Calculated properties

## Cd$_2$HgMgSe$_4$ (1 0 2) (space group I-42m, No. 121)
r2SCAN+rVV10 results
ionization potential: 6.0 eV

## trimanganese tellurate (0001) (space group R-3, No. 148)
r2SCAN+U results
ionization potential: 4.4 eV